Computed values

| crystal | symmetry | case | theory | lowest ω$_{opt}$(Γ) (< 0 if imaginary) [cm-1] |
|---|---|---|---|---|
| In6As5N | P31m | - | PBEsol | 40.84 |
| ordered GaP$_{0.5}$As$_{0.5}$ | P3m1, No. 156 | (0001)-plane biaxial strain: +2.4%, cell clamped out of plane | GFN1-xTB (tight binding) | 60.68 |
| Co3 Mo3 Ti2 | Amm2, No. 38 | - | PET-OMat-S (machine-learned potential) | -115.0 |
| fluorite-type PtSn$_{2}$ | - | (001) in-plane biaxial strain of -0.8% | PBE | 122.5 |
| ordered TiSi$_{0.5}$Ge$_{0.5}$ | P2/m, No. 10 | - | PBE | 81.34 |
| As3 In5 P1 Sb1 | R3m, No. 160 | - | PBEsol | 27.11 |
| Co1 Cu1 | P6$_{3}$/mmc, No. 194 | - | EAM (force field) | 89.30 |
| Hf3 Pt1 S3 Se5 | P3m1, No. 156 | - | MACE-MPA-0+D3(BJ) (machine-learned potential) | 13.09 |